Computed values

Q: What does detailed balance with unit sticking on r2SCAN+rVV10//rev-vdW-DF2 give for Al(CH3CH(CH2)CH3)2(acac) adsorbed on Al-terminated NiAl(100) (acac: acetylacetonate) (remark: the same calculation in rev-vdW-DF2 missed its lab check on binding energies)?
A: The log10 of the desorption rate constant in s⁻¹ at 200 °C is -19.1, the log10 of the desorption rate constant in s⁻¹ at 300 °C is -12.0 and the log10 of the desorption rate constant in s⁻¹ at 400 °C is -7.1.

Q: What does detailed balance with unit sticking on optB88-vdW//rev-vdW-DF2 give for BH2N(C(CH3)(NCH(CH3)2))(CH(CH3)2) on Co(0001) (remark: the same calculation in rev-vdW-DF2 missed its lab check on binding energies; a lower, chelated state may have been missed)?
A: The log10 of the desorption rate constant in s⁻¹ at 300 °C is 0.2.

Q: What does detailed balance with unit sticking on optB88-vdW//rev-vdW-DF2 give for cyclo[CH2CH2CH2CH2CH2] adsorbed on Al-terminated D023-ZrAl3(110) (remark: the same calculation in rev-vdW-DF2 missed its lab check on binding energies)?
A: The log10 of the desorption rate constant in s⁻¹ at 200 °C is 10.9, the log10 of the desorption rate constant in s⁻¹ at 300 °C is 11.6 and the log10 of the desorption rate constant in s⁻¹ at 400 °C is 12.1.

Q: What does detailed balance with unit sticking on r2SCAN+rVV10//rev-vdW-DF2 give for adsorbed NHNH on Rh(100) (remark: the same calculation in rev-vdW-DF2 missed its lab check on binding energies)?
A: The log10 of the desorption rate constant in s⁻¹ at 200 °C is -18.3, the log10 of the desorption rate constant in s⁻¹ at 300 °C is -12.0 and the log10 of the desorption rate constant in s⁻¹ at 400 °C is -7.7.

Q: What does detailed balance with unit sticking on optB88-vdW//rev-vdW-DF2 give for Al(CH3)2Cp adsorbed on Al/Cu-terminated η2-CuAl(001) (axes b < c < a) (remark: the same calculation in rev-vdW-DF2 missed its lab check on binding energies)?
A: The log10 of the desorption rate constant in s⁻¹ at 200 °C is 1.8, the log10 of the desorption rate constant in s⁻¹ at 300 °C is 4.7 and the log10 of the desorption rate constant in s⁻¹ at 400 °C is 6.7.

Task: estimate the detailed balance with unit sticking on rev-vdW-DF2 result for Ir(cod)Cp adsorbed on Ir(100) (cod: 1,5-cyclooctadiene) (remark: this method missed its lab check on binding energies).
Answer: log10 of the desorption rate constant in s⁻¹ at 200 °C -1.1, log10 of the desorption rate constant in s⁻¹ at 300 °C 2.1 and log10 of the desorption rate constant in s⁻¹ at 400 °C 4.4

Q: What does detailed balance with unit sticking on optB88-vdW//rev-vdW-DF2 give for NiCp2 adsorbed on Al-terminated Ni2Al3(10-11) (remark: the same calculation in rev-vdW-DF2 missed its lab check on binding energies)?
A: The log10 of the desorption rate constant in s⁻¹ at 200 °C is -2.1, the log10 of the desorption rate constant in s⁻¹ at 300 °C is 1.4 and the log10 of the desorption rate constant in s⁻¹ at 400 °C is 3.9.

Q: What does detailed balance with unit sticking on RPBE//rev-vdW-DF2 give for CH3CH(CH3)NCHCH3* on NiSi(010) (Ni/Si termination, cell with b < a < c) (remark: the same calculation in rev-vdW-DF2 missed its lab check on binding energies)?
A: The log10 of the desorption rate constant in s⁻¹ at 200 °C is 11.3, the log10 of the desorption rate constant in s⁻¹ at 300 °C is 12.6 and the log10 of the desorption rate constant in s⁻¹ at 400 °C is 13.5.

Task: estimate the detailed balance with unit sticking on RPBE//rev-vdW-DF2 result for Al(EtCp)Cl2 adsorbed on Al/Ru-terminated RuAl(110) (remark: the same calculation in rev-vdW-DF2 missed its lab check on binding energies; an adsorbate's ring lies on the surface, and has nearly left its metal).
Answer: log10 of the desorption rate constant in s⁻¹ at 200 °C 7.1, log10 of the desorption rate constant in s⁻¹ at 300 °C 9.3 and log10 of the desorption rate constant in s⁻¹ at 400 °C 10.7

Task: estimate the detailed balance with unit sticking on r2SCAN+rVV10//rev-vdW-DF2 result for CH3CH2OH adsorbed on Pt(111) (remark: the same calculation in rev-vdW-DF2 missed its lab check on binding energies).
Answer: log10 of the desorption rate constant in s⁻¹ at 200 °C 7.6, log10 of the desorption rate constant in s⁻¹ at 300 °C 9.0 and log10 of the desorption rate constant in s⁻¹ at 400 °C 10.0

Task: estimate the detailed balance with unit sticking on optB88-vdW//rev-vdW-DF2 result for Sc(Me-amd)3 adsorbed on Sc/Si-terminated ScSi(010) (axes c < a < b) (Me-amd: N,N'-dimethylacetamidinate) (remark: the same calculation in rev-vdW-DF2 missed its lab check on binding energies).
Answer: log10 of the desorption rate constant in s⁻¹ at 200 °C -21.9, log10 of the desorption rate constant in s⁻¹ at 300 °C -14.1 and log10 of the desorption rate constant in s⁻¹ at 400 °C -8.6

Task: estimate the detailed balance with unit sticking on RPBE//rev-vdW-DF2 result for CO* on Si-terminated ZrSi2(021) (c < a < b) (remark: the same calculation in rev-vdW-DF2 missed its lab check on binding energies).
Answer: log10 of the desorption rate constant in s⁻¹ at 200 °C 8.9, log10 of the desorption rate constant in s⁻¹ at 300 °C 10.0 and log10 of the desorption rate constant in s⁻¹ at 400 °C 10.8

Q: What does detailed balance with unit sticking on rev-vdW-DF2 give for CH4 adsorbed on Al/Cu-terminated θ-CuAl2(101) (remark: this method missed its lab check on binding energies)?
A: The log10 of the desorption rate constant in s⁻¹ at 200 °C is 11.3, the log10 of the desorption rate constant in s⁻¹ at 300 °C is 11.3 and the log10 of the desorption rate constant in s⁻¹ at 400 °C is 11.3.

Q: What does detailed balance with unit sticking on rev-vdW-DF2 give for F* on Hf/N-terminated HfN(100) (remark: this method missed its lab check on binding energies)?
A: The log10 of the desorption rate constant in s⁻¹ at 200 °C is -52.4, the log10 of the desorption rate constant in s⁻¹ at 300 °C is -40.7 and the log10 of the desorption rate constant in s⁻¹ at 400 °C is -32.5.

Q: What does detailed balance with unit sticking on rev-vdW-DF2 give for SiH3CH3 adsorbed on the Co/Si termination of CoSi2(110) (remark: this method missed its lab check on binding energies; some starts fell apart, so it may be short-lived)?
A: The log10 of the desorption rate constant in s⁻¹ at 200 °C is 11.8, the log10 of the desorption rate constant in s⁻¹ at 300 °C is 12.2 and the log10 of the desorption rate constant in s⁻¹ at 400 °C is 12.4.

Q: What does detailed balance with unit sticking on r2SCAN+rVV10//rev-vdW-DF2 give for SiH3F/HfSi(210) (Si termination, lattice parameters b < c < a) (remark: the same calculation in rev-vdW-DF2 missed its lab check on binding energies)?
A: The log10 of the desorption rate constant in s⁻¹ at 200 °C is 0.9, the log10 of the desorption rate constant in s⁻¹ at 300 °C is 3.6 and the log10 of the desorption rate constant in s⁻¹ at 400 °C is 5.5.

Q: What does detailed balance with unit sticking on optB88-vdW//rev-vdW-DF2 give for CH3I adsorbed on Mo/Si-terminated tetragonal MoSi2(110) (remark: the same calculation in rev-vdW-DF2 missed its lab check on binding energies)?
A: The log10 of the desorption rate constant in s⁻¹ at 200 °C is 4.8, the log10 of the desorption rate constant in s⁻¹ at 300 °C is 6.6 and the log10 of the desorption rate constant in s⁻¹ at 400 °C is 7.8.

Task: estimate the detailed balance with unit sticking on rev-vdW-DF2 result for Si(CH3)3(N(C(CH3)(NCH3))(CH3))(ads) on nickel (111) (remark: this method missed its lab check on binding energies).
Answer: log10 of the desorption rate constant in s⁻¹ at 200 °C 6.1, log10 of the desorption rate constant in s⁻¹ at 300 °C 8.8 and log10 of the desorption rate constant in s⁻¹ at 400 °C 10.7

Q: What does detailed balance with unit sticking on optB88-vdW//rev-vdW-DF2 give for Ni(CH2CHCH2)2 adsorbed on Ni-terminated δ-Ni2Si(100) (axes b < a < c) (remark: the same calculation in rev-vdW-DF2 missed its lab check on binding energies)?
A: The log10 of the desorption rate constant in s⁻¹ at 200 °C is -12.8, the log10 of the desorption rate constant in s⁻¹ at 300 °C is -7.4 and the log10 of the desorption rate constant in s⁻¹ at 400 °C is -3.7.